Task: estimate the transition-state theory on rev-vdW-DF2//r²SCAN+rVV10 result for the ligand transfer F* + WCl6 → Cl* + WFCl5, which hands Cl to a top Si atom (originally bonded to 3 O and 1 F) on α-cristobalite SiO2(101) with 4.9 F per nm² (1.63 nm² cell) (remark: r2SCAN+rVV10 missed its lab check on barriers).
Answer: base-10 logarithm of the forward rate per unoccupied site in s⁻¹, from the gas at 1 Torr, 150 °C -18.7, base-10 logarithm of the forward rate per unoccupied site in s⁻¹, from the gas at 1 Torr, 250 °C -15.1, base-10 logarithm of the forward rate per unoccupied site in s⁻¹, from the gas at 1 Torr, 350 °C -12.6, log10(k/s⁻¹) from the adsorbed state at 150 °C -10.5, log10(k/s⁻¹) from the adsorbed state at 250 °C -6.3 and log10(k/s⁻¹) from the adsorbed state at 350 °C -3.5

Q: What does transition-state theory on HSE06-D3(BJ)//r²SCAN+rVV10 give for the etch step (*Ge)2(*GeF)GeF + MeOH(g) → (*Ge)2(*GeF)Ge(OCH3) + HF(g) (MeOH replacing F) on Ge(100)-(2×1), with one F on each dimer atom (1.28 nm² cell) (remark: r2SCAN+rVV10 missed its lab check on barriers; the products lie above the transition state)?
A: The log10 of the forward rate per vacant site (s⁻¹) from the gas at a reactant partial pressure of 1 Torr and 25 °C is 3.8, the log10 of the forward rate per vacant site (s⁻¹) from the gas at a reactant partial pressure of 1 Torr and 250 °C is 2.7, the log10 of the forward rate per vacant site (s⁻¹) from the gas at a reactant partial pressure of 1 Torr and 600 °C is 2.3, the log10(k/s⁻¹) for barrier crossing from the adsorbed state at 25 °C is 5.0, the log10(k/s⁻¹) for barrier crossing from the adsorbed state at 250 °C is 8.0 and the log10(k/s⁻¹) for barrier crossing from the adsorbed state at 600 °C is 9.6.